Calculated properties

r2SCAN+rVV10 gives the reaction B-O + NH3 → B-NH2 + H-O of one molecule with one B-O bond in BPSG oxide with atomic ratios B/Si = 3/14 and P/Si = 2/14 (simulation cell Si<sub>28</sub>B<sub>6</sub>P<sub>4</sub>O<sub>75</sub>) (reactant state with the molecule adjacent to one representative 1.37 Å bond, target B linked to 3 O, leaving-group O linked to 1 B and 1 Si at 138° to that bond) (remark: the glass is a bond-switching model) a B–O distance (attacked atom to leaving atom) of 1.45 Å, a B···N separation of the attacked centre and the guest molecule's N of 1.65 Å, an interatomic distance between the reacting molecule's N and the migrating H of 1.02 Å and a distance between the leaving O and the transferred H of 2.54 Å.